Simulation summary

According to an index that was given by hand, orthorhombic barium iridium boride BaIr2B2 [Fddd] (gap: HSE06, wavelength: 248, period: 100, width: 30, height: 150) (remark: with an index that was given by hand) has a polarization extinction ratio (PER) of the wire grid at 248 nm of 31.2 dB, a WGP transmittance at 248 nm of 45 %, a film refractive index at 248 nm of 2.30 and a film k at 248 nm of 1.55.
At the Meep, on r2SCAN+U with the gap of HSE06 level, rhombohedral Li16Hf8WMo7O48 [R3] (gap: HSE06, wavelength: 248, period: 100, width: 30, height: 150) shows a polarization extinction ratio (PER) of the wire grid at 248 nm of 63.0 dB and a WGP transmittance at 248 nm of 41 %.
According to Meep, on r2SCAN+D4, orthorhombic vanadium tungsten boride VW2B3 [Cmcm] has a polarization extinction ratio (PER) of the wire grid at 248 nm of 37.9 dB and a WGP transmittance at 248 nm of 43 %.
According to Meep, on r2SCAN, tetragonal barium palladium oxide BaPd2O4 [I41/a] has a polarization extinction ratio (PER) of the wire grid at 248 nm of 12.0 dB and a WGP transmittance at 248 nm of 49 %.
At the Meep, on r2SCAN with the gap of HSE06 level, tetragonal PbO (lead(II) oxide) [P4/nmm] (gap: HSE06, wavelength: 248, period: 100, width: 30, height: 225) shows a polarization extinction ratio (PER) of the wire grid at 248 nm of 61.3 dB and a WGP transmittance at 248 nm of 25 %.
At the Meep, on r2SCAN+rVV10 with the gap of HSE06 level, orthorhombic CsRbMgCd2Te4 [P212121] shows a polarization extinction ratio (PER) of the wire grid at 248 nm of 41.9 dB and a WGP transmittance at 248 nm of 43 %.
At the Meep, on r2SCAN+rVV10 level, orthorhombic lanthanum ruthenium nitride La4RuN5 [Immm] (gap: HSE06, wavelength: 248, period: 100, width: 30, height: 150) shows a polarization extinction ratio (PER) of the wire grid at 248 nm of 30.0 dB and a WGP transmittance at 248 nm of 46 %.
At the Meep, on r2SCAN level, Ba4Pb3Ti4Nb4O24 [P-43m] (gap: HSE06, wavelength: 248, period: 100, width: 27, height: 150) shows a polarization extinction ratio (PER) of the wire grid at 248 nm of 48.7 dB and a WGP transmittance at 248 nm of 50 %.
At the Meep, on r2SCAN+U with the gap of HSE06 level, rhombohedral copper cobalt scandium oxide Cu7Co6ScO14 [R-3] shows a polarization extinction ratio (PER) of the wire grid at 248 nm of 46.7 dB and a WGP transmittance at 248 nm of 40 %.
At the Meep, on r2SCAN with the gap of HSE06 level, cubic barium osmium hydride Ba2OsH6 [Fm-3m] shows a polarization extinction ratio (PER) of the wire grid at 248 nm of 8.2 dB and a WGP transmittance at 248 nm of 75 %.
At the Meep, on r2SCAN+rVV10 with the gap of HSE06 level, trigonal LiGaTe2 (lithium gallium telluride) [P3m1] shows a polarization extinction ratio (PER) of the wire grid at 248 nm of 30.9 dB and a WGP transmittance at 248 nm of 45 %.
According to Meep, on r2SCAN+rVV10 with the gap of HSE06, tetragonal ordered In0.5Al0.5P [I-42d] has a polarization extinction ratio (PER) of the wire grid at 248 nm of 40.6 dB and a WGP transmittance at 248 nm of 40 %.
At the Meep, on r2SCAN with the gap of HSE06 level, Bi4WO8Te [Pnc2] shows a polarization extinction ratio (PER) of the wire grid at 248 nm of 45.5 dB and a WGP transmittance at 248 nm of 41 %.
At the Meep, on r2SCAN+U with the gap of HSE06 level, triclinic ordered W0.5Mo0.5O3 [P-1] shows a polarization extinction ratio (PER) of the wire grid at 248 nm of 56.3 dB and a WGP transmittance at 248 nm of 41 %.
At the Meep, on PBEsol level, cubic bismuth titanium oxide Bi3Ti3O11 [Pn-3] (gap: HSE06, wavelength: 248, period: 100, width: 30, height: 150) shows a polarization extinction ratio (PER) of the wire grid at 248 nm of 46.5 dB and a WGP transmittance at 248 nm of 42 %.
According to Meep, on r2SCAN+rVV10 with the gap of HSE06, cooperite (platinum(II) sulfide) has a polarization extinction ratio (PER) of the wire grid at 248 nm of 35.7 dB and a WGP transmittance at 248 nm of 44 %.
According to Meep, on r2SCAN with the gap of G₀W₀@r2SCAN, tetragonal Na2MgCd3Al2Te8 [P-4] (gap: G0W0, wavelength: 248, period: 100, width: 30, height: 150) has a polarization extinction ratio (PER) of the wire grid at 248 nm of 39.3 dB and a WGP transmittance at 248 nm of 41 %.
According to Meep, on r2SCAN+U with the gap of HSE06, BaZrS3 [P63/mmc] (gap: HSE06, wavelength: 248, period: 100, width: 30, height: 150) has a polarization extinction ratio (PER) of the wire grid at 248 nm of 27.9 dB and a WGP transmittance at 248 nm of 46 %.
At the Meep, on r2SCAN+rVV10 with the gap of HSE06 level, tetragonal AgBi4Cu3O4S4 [P-42m] shows a polarization extinction ratio (PER) of the wire grid at 248 nm of 46.9 dB and a WGP transmittance at 248 nm of 38 %.
According to Meep, on r2SCAN+D4, Ta2Nb2C3S2 [R-3m] has a polarization extinction ratio (PER) of the wire grid at 248 nm of 42.9 dB and a WGP transmittance at 248 nm of 41 %.
At the Meep, on r2SCAN with the gap of G₀W₀@r2SCAN level, Bi2Ti2O7 [I-42d] (gap: G0W0, wavelength: 248, period: 100, width: 30, height: 150) shows a polarization extinction ratio (PER) of the wire grid at 248 nm of 42.8 dB and a WGP transmittance at 248 nm of 31 %.
At the Meep, on r2SCAN with the gap of HSE06 level, tetragonal nickel thorium selenide Ni2ThSe4 [I41/a] shows a polarization extinction ratio (PER) of the wire grid at 248 nm of 50.4 dB and a WGP transmittance at 248 nm of 41 %.
At the Meep, on r2SCAN+U with the gap of HSE06 level, monoclinic titanium niobium oxide TiNbO4 [C2/m] shows a polarization extinction ratio (PER) of the wire grid at 248 nm of 44.6 dB and a WGP transmittance at 248 nm of 39 %.
At the Meep, on r2SCAN with the gap of HSE06 level, Hg5Al2Te8 [I-4m2] shows a polarization extinction ratio (PER) of the wire grid at 248 nm of 36.2 dB and a WGP transmittance at 248 nm of 44 %.
According to Meep, on r2SCAN+U with the gap of HSE06, monoclinic tantalum vanadium oxide TaVO5 [Cc] has a polarization extinction ratio (PER) of the wire grid at 248 nm of 33.3 dB and a WGP transmittance at 248 nm of 43 %.
According to Meep, on r2SCAN, cubic bismuth platinum oxide Bi3Pt3O11 [Pn-3] has a polarization extinction ratio (PER) of the wire grid at 248 nm of 44.5 dB and a WGP transmittance at 248 nm of 35 %.
At the Meep, on r2SCAN level, tetragonal lithium yttrium selenide LiY3Se4 [I4/mmm] (gap: HSE06, wavelength: 248, period: 100, width: 30, height: 150) shows a polarization extinction ratio (PER) of the wire grid at 248 nm of 42.4 dB and a WGP transmittance at 248 nm of 41 %.
At the Meep, on r2SCAN with the gap of HSE06 level, Li3In2AlTe6 [I-42d] shows a polarization extinction ratio (PER) of the wire grid at 248 nm of 45.1 dB and a WGP transmittance at 248 nm of 40 %.
According to Meep, on r2SCAN with the gap of HSE06, Pt2ThSe4 [I41/a] has a polarization extinction ratio (PER) of the wire grid at 248 nm of 48.1 dB and a WGP transmittance at 248 nm of 40 %.
According to Meep, on r2SCAN, orthorhombic hafnium palladium selenide Hf4Pd3Se [Amm2] has a polarization extinction ratio (PER) of the wire grid at 248 nm of 32.0 dB and a WGP transmittance at 248 nm of 45 %.
According to Meep, on r2SCAN, tetragonal lithium chromium nitride LiCrN2 [I-42d] (gap: HSE06, wavelength: 248, period: 100, width: 30, height: 150) has a polarization extinction ratio (PER) of the wire grid at 248 nm of 23.3 dB and a WGP transmittance at 248 nm of 46 %.
According to Meep, on r2SCAN+rVV10, tetragonal lanthanum ruthenium nitride La3RuN5 [I4/mcm] has a polarization extinction ratio (PER) of the wire grid at 248 nm of 39.3 dB and a WGP transmittance at 248 nm of 43 %.